Simulation summary

SrMg2O3 (space group Immm), (100) surface, 5.0 Å film by HSE -> conduction band minimum below the vacuum level 2.19 eV
Bi<sub>2</sub>CaO<sub>4</sub>(010) surface (space group Fdd2), thickness t = 6.0 Å by SOGGA -> conduction band minimum below the vacuum level 2.79 eV
MgGaAs (space group C2), (001) surface, 22.5 Å film by r2SCAN+D3(BJ)-ATM -> conduction band minimum below the vacuum level 2.96 eV
AgNiO2 (space group C2/c), (001) surface, 7.4 Å film by r²SCAN -> conduction band minimum below the vacuum level 5.12 eV
Ge-III(100) surface, H-capped slab of thickness 8.9 Å by optB88-vdW -> conduction band minimum below the vacuum level 3.95 eV
ZnCdBa<sub>2</sub>O<sub>2</sub>S<sub>2</sub>(11-20) surface (space group P3m1), thickness t = 10.2 Å by HSE -> conduction band minimum below the vacuum level 1.76 eV
ordered Hg<sub>0.2</sub>Zn<sub>0.8</sub>Te(100) surface (space group Imm2), thickness t = 8.7 Å by DFT-LDA -> conduction band minimum below the vacuum level 3.79 eV
VBiO<sub>4</sub>(010) surface (space group Pbcn), thickness t = 11.9 Å by HSE -> conduction band minimum below the vacuum level 4.35 eV
KGeF3, (100) film, about 14 Å thick (on the ordered crystal's own axes), with Na for the outermost K by GGA-PBEsol -> conduction band minimum below the vacuum level 2.62 eV
Pt<sub>3</sub>SnS<sub>8</sub>, sheet by HSE -> conduction band minimum below the vacuum level 4.46 eV
PdTeO<sub>3</sub> (space group P2<sub>1</sub>/m), sheet, number of layers: 1 by HISS+SOC -> conduction band minimum below the vacuum level 2.62 eV
InAuTe<sub>2</sub>, neutral Te-on-In antisite in a sheet, 32-site supercell by HSE12 -> conduction band minimum below the vacuum level 4.14 eV
Sb2Te5 (space group C2/m), sheet, 1 layer by optB86b-vdW -> conduction band minimum below the vacuum level 4.46 eV
Li<sub>2</sub>KAsBr<sub>6</sub>(10-10) surface (space group R-3), thickness t = 7.7 Å by HSE -> conduction band minimum below the vacuum level 4.74 eV
In<sub>2</sub>Te<sub>3</sub>, sheet by r²SCAN (remark: doubtful) -> conduction band minimum below the vacuum level 4.03 eV
Ba2VO4 (space group I4/mmm), (001) surface, 6.6 Å film by HSE (remark: doubtful: this k-mesh is coarse for a metal) -> conduction band minimum below the vacuum level 0.75 eV
Mo<sub>3</sub>WSe<sub>4</sub>Te<sub>4</sub> (space group Cm), sheet, 3-layer by HSEsol (remark: doubtful) -> conduction band minimum below the vacuum level 5.27 eV
Sr3GeO (space group Pnma), (001) surface, 3.5 Å film by r²SCAN -> conduction band minimum below the vacuum level 2.36 eV
BiGaTeO6 (space group P312), (11-20) surface, 10.4 Å film by WC -> conduction band minimum below the vacuum level 4.75 eV
PdAg<sub>2</sub>F<sub>4</sub>, (010) film, slab thickness of about 9 Å, indexed in the ordered cell, F atoms nearest the surface replaced with H by r2SCAN-L -> conduction band minimum below the vacuum level 4.74 eV
HfTeSe<sub>4</sub> (space group C2/m), sheet, number of layers: 1 by HSE06+D3 -> conduction band minimum below the vacuum level 4.40 eV
ZnBeTe<sub>2</sub>(010) surface (space group Pna2<sub>1</sub>), thickness t = 16.5 Å by HSE -> conduction band minimum below the vacuum level 2.91 eV
Pb<sub>4</sub>Mg<sub>3</sub>Se<sub>7</sub>(110) surface (space group C2/m), thickness t = 8.0 Å by GGA-PBEsol -> conduction band minimum below the vacuum level 3.27 eV
K<sub>4</sub>H<sub>3</sub>F(100) surface (space group I4/mmm), thickness t = 5.5 Å by GGA-PBEsol -> conduction band minimum below the vacuum level 0.64 eV